DFT results

With DFT (r2SCAN), we obtain for NiGd (Cmcm) a field gradient Vzz (Gd) of 3.08 ×10²¹ V/m², a field gradient's asymmetry (Gd) of 0.76, a quadrupole coupling size (Gd) of 94.6 MHz, a highest NQR line (Gd) of 51.7 MHz, a field gradient Vzz (Ni) of 2.77 ×10²¹ V/m² and a field gradient's asymmetry (Ni) of 0.84.
With DFT (r2SCAN), we obtain for PdBr3F (C2/m) a field gradient Vzz (F) of 22.9 ×10²¹ V/m² and a field gradient's asymmetry (F) of 0.03.
Calculations on La2SeF4 (P4_2/mnm) with DFT (r2SCAN) yield a field gradient Vzz (La) of 6.35 ×10²¹ V/m², a field gradient's asymmetry (La) of 0.87, a quadrupole coupling size (La) of 31.6 MHz, a highest NQR line (La) of 6.22 MHz, a field gradient Vzz (Se) of 3.95 ×10²¹ V/m² and a field gradient's asymmetry (Se) of 0.05.
Calculations on V2Rb2Cs2O7 (C2/m) with DFT (r2SCAN) yield a field gradient Vzz (Cs) of -5.57 ×10²¹ V/m², a field gradient's asymmetry (Cs) of 0.46, a quadrupole coupling size (Cs) of 0.462 MHz, a highest NQR line (Cs) of 0.097 MHz, a field gradient Vzz (V) of 4.02 ×10²¹ V/m² and a field gradient's asymmetry (V) of 0.29.
With DFT (r2SCAN), we obtain for Zn5Mg7Sr (Imm2) a field gradient Vzz (Sr) of -1.20 ×10²¹ V/m², a field gradient's asymmetry (Sr) of 0.23, a quadrupole coupling size (Sr) of 8.85 MHz and a highest NQR line (Sr) of 1.47 MHz.
With r2SCAN+rVV10, we obtain for Cs2Sn2SeS2 (C2/m) a field gradient Vzz (Cs) of -7.32 ×10²¹ V/m², a field gradient's asymmetry (Cs) of 0.84, a quadrupole coupling size (Cs) of 0.607 MHz, a highest NQR line (Cs) of 0.120 MHz, a field gradient Vzz (Sn) of -7.52 ×10²¹ V/m² and a field gradient's asymmetry (Sn) of 0.31.
With r2SCAN+U, we obtain for KMnF4·H2O (C2/c) a field gradient Vzz (K) of -1.62 ×10²¹ V/m², a field gradient's asymmetry (K) of 0.94, a quadrupole coupling size (K) of 2.36 MHz, a highest NQR line (K) of 1.34 MHz, a field gradient Vzz (O) of -13.0 ×10²¹ V/m² and a field gradient's asymmetry (O) of 0.75.
Calculations on Ba2In2Bi2As (C2/m) with r2SCAN+rVV10 yield a field gradient Vzz (Ba) of 2.93 ×10²¹ V/m², a field gradient's asymmetry (Ba) of 0.18, a quadrupole coupling size (Ba) of 16.7 MHz, a highest NQR line (Ba) of 8.39 MHz, a field gradient Vzz (In) of -3.20 ×10²¹ V/m² and a field gradient's asymmetry (In) of 0.30.
Calculations on TlNpO5C (P6_3/mmc) with r2SCAN+U yield a field gradient Vzz (Tl) of 3.87 ×10²¹ V/m², a field gradient's asymmetry (Tl) of 0.04, a field gradient Vzz (C) of 2.80 ×10²¹ V/m² and a field gradient's asymmetry (C) of 0.01.
With DFT (r2SCAN), we obtain for ZrMg4N4 (P-1) a field gradient Vzz (Zr) of -13.3 ×10²¹ V/m², a field gradient's asymmetry (Zr) of 0.53, a quadrupole coupling size (Zr) of 56.6 MHz and a highest NQR line (Zr) of 16.2 MHz.
Calculations on Ca3CuGe2 (Pnma) with DFT (r2SCAN) yield a field gradient Vzz (Cu) of 7.66 ×10²¹ V/m², a field gradient's asymmetry (Cu) of 0.04, a quadrupole coupling size (Cu) of 40.7 MHz and a highest NQR line (Cu) of 20.4 MHz.
With DFT (r2SCAN), we obtain for Zr4NiPt (I422) a field gradient Vzz (Zr) of -8.06 ×10²¹ V/m², a field gradient's asymmetry (Zr) of 0.73, a quadrupole coupling size (Zr) of 34.3 MHz and a highest NQR line (Zr) of 9.48 MHz.